Within HSE06 hybrid DFT, a neutral Y vacancy (14-fold site) in Y3ScIn4 [#123] (32-atom simulation cell) is found to have a density of states within about 0.4 eV of the Fermi level of 0.485 states/eV per atom.
Within HSE06 hybrid DFT, the (11-20) surface of PtAgBi6 [#148] (film thickness 3.5 Å) (remark: doubtful: it includes the strain energy of another functional's geometry) is found to have a surface energy of 0.4 J/m2.
Sn2PtS4Se2 [#8] was studied in HISS, where its computed smallest direct gap equals 2.480 eV and its hole mass (harmonic mean over directions) equals 0.602 m_e.
Within DFT (PBEsol), a W atom occupying a Hf lattice site in HfZrNbN3 [#187] (on 1 of 8 sublattice sites) is found to have a substitution energy of 3.1 eV.
Within r2SCAN meta-GGA, the (100) surface of HfCoSi [#139] (film thickness 7.4 Å) is found to have a computed band gap of 0.0 eV.
Within BLYP, the (110) surface of IrNiSi [#216] (film thickness 15.4 Å) is found to have a density of states within about 0.2 eV of the Fermi level of 0.541 states/eV per atom.
YSc3Ni4 [#166] was studied in HSE06 hybrid DFT, where its computed band gap equals 0.0 eV.
The (101) surface of Hf4SiP [#124] (film thickness 8.1 Å) was studied in BLYP (remark: doubtful: it includes the strain energy of another functional's geometry), where its surface energy equals 1.6 J/m2.
In2GeSTe2 [#156] was studied in PET-OMAD-S (machine-learned potential), where its bulk modulus equals 52 GPa.
Na2LiRhH6 [#225] was studied in HSEsol, where its computed smallest direct gap equals 4.617 eV.
LaCuIn [#189] was studied in BEEF-vdW, where its density of states within about 0.2 eV of the Fermi level equals 0.667 states/eV per atom.
Sr2AlO4 [#139] was studied in MACE-MPA-0 (machine-learned potential) (remark: without LO-TO splitting), where its highest zone-center phonon equals 542 cm-1.
Hf2PdNi3Al2 [#115] was studied in DFT (PBEsol), where its density of states within about 0.4 eV of the Fermi level equals 0.635 states/eV per atom.
The (010) surface of K5AuCl4 [#12] (film thickness 6.7 Å) was studied in r2SCAN meta-GGA, where its ionization potential equals 4.8 eV.
A Bi atom occupying a vanadium lattice site in CV2 [#164] (Bi doping level: 16.7%) was studied in DFT (PBEsol), where its density of states within about 0.4 eV of the Fermi level equals 0.555 states/eV per atom.
The (010) surface of Ca2SiS4 [Fddd] (11.9 Å film) was studied in GW (G0W0 from PBEsol), where its computed smallest direct gap equals 4.814 eV.
Within r2SCAN+rVV10, the (110) surface of Zr5Fe4Co [#123] (film thickness 4.4 Å) is found to have a work function of 3.8 eV.
A Ti atom occupying a Ge lattice site in MnCo2Ge [#225] (on 1 of 8 sublattice sites) was studied in BEEF-vdW, where its density of states within about 0.4 eV of the Fermi level equals 0.366 states/eV per atom, its spin polarisation near the Fermi level equals 77.28 %, its net spin moment of the cell equals 40 μB and its largest spin moment on one atom equals 3.145 μB.
A Se atom occupying a S lattice site (site 2 of 6) in Cd2HgS3 [#8] (on 1 of 18 sublattice sites) was studied in DFT-LDA (remark: doubtful: it includes the strain energy of another functional's geometry), where its substitution energy equals 0.3 eV.
Within r2SCAN+D3(BJ)-ATM, a neutral B vacancy (site 5 of 5) in Ga2B5P6Sb [R3m] (42-atom cell, from the pure elements) (remark: doubtful: a label or description may not fit the structure that was computed) is found to have a formation energy of 1.3 eV.
A Ga atom occupying a Zn lattice site (site 3 of 3) in Zn3PBrI2 [#6] (on 1 of 12 sublattice sites) was studied in HSE06 hybrid DFT, where its computed widest gap near the Fermi level equals 1.526 eV, its computed gap between filled and empty levels equals 0.664 eV, its net spin moment of the cell equals 1 μB and its largest spin moment on one atom equals 0.290 μB.
ordered Mo0.5W0.5O3 [#1] was studied in N12 (remark: doubtful), where its volume equals 14 Å³/atom.
BPSe4 [#82] was studied in r2SCAN meta-GGA, where its lattice constant a equals 5.706 Å and its lattice constant c equals 8.535 Å.
Within DFT (PBEsol), the (110) surface of MnRuCoSn [F-43m] (6.4 Å film) is found to have a density of states within about 0.2 eV of the Fermi level of 1.066 states/eV per atom, a spin polarisation near the Fermi level of 3.51 % and a largest spin moment on one atom of 3.471 μB.
The (11-20) surface of ZrTiAs2 [P63mc] (3.7 Å film) was studied in DFT (PBEsol), where its density of states within about 0.2 eV of the Fermi level equals 0.596 states/eV per atom.
Within optB88-vdW, GaAl2C [P63/mmc] is found to have a density of states within about 0.4 eV of the Fermi level of 0.233 states/eV per atom.
EuPtGe3 [#107] was studied in TASK, where its largest spin moment on one atom equals 6.512 μB.
Within DFT (PBEsol), a Pd atom occupying a Pt lattice site (site 1 of 3) in BaPt2P3 [#14] (on 1 of 8 sublattice sites) is found to have a substitution energy of 0.5 eV.
Within rev-vdW-DF2, InSb2Te4 [#12] is found to have a lattice constant a of 7.577 Å, a lattice constant b of 4.347 Å, a lattice constant c of 13.73 Å, a density of 6.482 g/cm³, a mean distance to the nearest neighbour of 3.070 Å and a mean distance from Te to its 3 nearest neighbours of 3.079 Å.
The (10-10) surface of CdO [P63/m] (19.7 Å film) was studied in HSE06 hybrid DFT, where its computed smallest direct gap equals 1.341 eV. Experiment gives bulk CdO (Fm-3m) a smallest direct gap of 2.35 eV (295 K).
The (110) surface of ordered Cd0.5Hg0.5Te [#122] (film thickness 6.9 Å) was studied in HSE06 hybrid DFT, where its mean distance to the nearest neighbour equals 2.785 Å, its distance between the film's outermost nuclei equals 5.007 Å and its shortest distance between two atoms equals 2.765 Å.
An Y atom occupying a La lattice site in LaPdZn [#157] (on 1 of 9 sublattice sites) was studied in DFT (PBEsol), where its density of states within about 0.4 eV of the Fermi level equals 0.664 states/eV per atom.